Crystal	System	Theory	Remark	Result
F/AlN(0001) at θ = 0.75 F per surface Al	surface Al atom (bonded to 3 N and F; 1.8 Å below the adsorbate-free surface's top heavy atom; one of 2 alike) beside intact adsorbed SiH4, coverage 1.00 per nm²	HSE06 ΔSCF on r2SCAN+rVV10 geometries	its lab check passed, but had no case like this; the slab has an unscreened polarization field; the slab's own field lowers the top's lines by roughly 0.55 eV against the substrate's; its calibration, in a metal, may not carry over; a bond of the surface opens	EB(Al 2p3/2) (adsorbate-free surface E_vac = 0, calibrated to one experimental line) 80.94 eV
clean Al(111) surface	surface Al atom (bonded to 9 Al, and to C of the adsorbate; 0.1 Å above the adsorbate-free surface's top heavy atom) beside reacted Mo(CO)6 (split into C6MoO5 (on Al) and O (on Al)), coverage 0.91 per nm²	RPBE ΔSCF on r2SCAN+rVV10 geometries	its lab check passed, but had no case like this; other products may be lower	EB(Al 2p3/2) (EF = 0, calibrated to one experimental line) 72.45 eV; ΔBE(Al 2p3/2) vs. the substrate peak -0.19 eV
bare α-Al2O3(1-102)	surface Al atom (bonded to 5 O, and to F of the adsorbate; level with the adsorbate-free surface's top heavy atom) beside reacted HF (split into F (on Al) and H (on O)), coverage 0.82 per nm²	r2SCAN ΔSCF on r2SCAN+rVV10 geometries	its lab check passed, but had no case like this; its calibration, in a metal, may not carry over; other products may be lower	EB(Al 2p3/2) (adsorbate-free surface E_vac = 0, calibrated to one experimental line) 79.21 eV